NiCuO2 (I41/amd) (transition: Néel) was studied in HSE06 fit to orders, where its T_N^MF (HSE06, energy mapping) equals 394 K, its paramagnetic Curie temperature θp by energy-mapping analysis with HSE06 equals -229 K, its magnon band width W_mag (HSE06 fit to spin configurations) equals 246 meV and its magnon velocity from HSE06 energy mapping equals 28.7 km/s.
Co2NbAs3 (Pmn21) was studied in r²SCAN+rVV10, where its mean atomic volume equals 14.6 A^3/atom.
Within r²SCAN, V2O5 (Cmm2) is found to have a ρ of 3.45 g/cm3, an E_compound − E_competing phases of 38 meV per atom and a cohesive energy (E_coh) of 5.78 eV atom⁻¹. In the lab, V2O5 (Pmmn) shows a cohesive energy of 5.6292 eV per atom (0 K). In the lab, V2O5 (rhombic, Pmmn) shows a density of 3.357 g/cm³ (291 K).
AlBO2 (Pmmn) was studied in HSE, where its calculated band gap Eg equals 2.59 eV.
Al4W2Si (P2/m) was studied in r²SCAN, where its mean atomic volume equals 14.5 A^3/atom.
Within r²SCAN+rVV10, Ga2TeF4 (Pmma) is found to have a ρ of 4.86 g/cm3, an E_compound − E_competing phases of 128 meV per atom, a cohesive energy (E_coh) of 3.94 eV atom⁻¹ and a DOS at the Fermi level of 0.02 per eV per atom.
Co2GeAs (P-6m2) (double counting: fixed, bands: pbesol, kelvin: 600) was studied in PBEsol+DMFT at 600 K with a fixed double counting, paramagnetic, where its Eg (DMFT, paramagnetic) equals 0.0 eV, its DMFT mass enhancement 1/Z equals 1.40, its coefficient of the T-linear electronic heat capacity per formula unit in DMFT equals 13.1 mJ/(mol K²), its long-lived local magnetic moment (DMFT) equals 0.20 μB and its maximum DMFT instantaneous local moment √⟨m_z²⟩ equals 1.40 μB.
Zn8Fe2O11 (P2) was studied in r²SCAN+U, where its mean atomic volume equals 11.7 A^3/atom.
Within BEEF-vdW against the same mixture relaxed again, Ta3TiN6 (C2) (compare: mixture) is found to have an E(compound) − E(competing-phase mixture) in BEEF-vdW of 58 meV per atom.
Within r²SCAN, Fe4NaN4(0001) (P-3m1) is found to have a surface energy σ of 0.94 J/m².
Rh2FeTi (Fm-3m) was studied in r²SCAN, where its net magnetic moment μ equals 1.08 μB per atom.
Mg3BaO4 (P4/nmm) was studied in r²SCAN, where its calculated smallest direct gap equals 3.45 eV.
Within r²SCAN+U, Ni2BaSiO6 (R-3m) (remark: the magnetic order is undecided) is found to have an unsigned degree of spin polarisation at EF of 51 %.
InMg2AgTe4 (I-4) was studied in r²SCAN+rVV10, where its calculated band gap Eg equals 1.50 eV.
Within r²SCAN, Al4CoFe (C2/m) is found to have a shear modulus G of 107 GPa and a Young's modulus E of 262 GPa.
Zn2PtSc (P4/mmm) was studied in r²SCAN, where its shear modulus G equals 45.7 GPa and its Young's modulus E equals 122 GPa.